According to LAK on r2SCAN geometries, a Zn atom (bonded to 3 O; to 4 O without the defect; 1.57 Å from the defect) at an O vacancy (charge 0; the missing O was bonded to 1 Ga and 2 Zn; nearest metals Zn at 1.4 Å, Zn at 1.6 Å, Ga at 1.6 Å, Zn at 3.5 Å and Ga at 3.6 Å) in amorphous InGaZnO4 of low density (5.24 g/cm³) (remark: such values missed their lab check; a learned potential made the glass) has a C_Q (e²qQ/h) of ⁶⁷Zn of -11.2 MHz.